Formula; Symmetry; Case; Method; Remark; Result
tetragonal Mn6Ga2N; No. 123; (0 0 1) surface; r²SCAN; on the Mn2N side of (001), next to Mn; "barrier to splitting gaseous H2 in r2SCAN 0.44 eV; energy of H2's fragments side by side in r2SCAN 0.05 eV; transition-state energy for splitting H2 in r2SCAN 0.44 eV"
rock-salt YBi; Fm-3m; (110) surface; r²SCAN; on (110), next to Bi and Y; "barrier to splitting gaseous H2 in r2SCAN 0.948 eV; barrier to splitting adsorbed H2 in r2SCAN 1.16 eV; transition-state energy for splitting H2 in r2SCAN 0.95 eV"
tetragonal Mg2Ag3; No. 139; (1 1 0) surface; r²SCAN; on (110), next to Ag and Mg; "barrier to splitting gaseous H2 in r2SCAN 0.759 eV; transition-state energy for splitting H2 in r2SCAN 0.76 eV"
ZrCuSn; Pnma; (010) surface; the study of a molecule's splitting in DFT (r2SCAN, on a path from the gas that only a learned potential relaxed); on (010); barrier to splitting gaseous H2 in r2SCAN 0 eV